DFT results

PbI2, sheet
functional: DFT-LDA
IP: 6.25 eV

MgZnO2 (space group Cm), (010) surface, 6.5 Å film
functional: PBE0@PBE
IP: 7.58 eV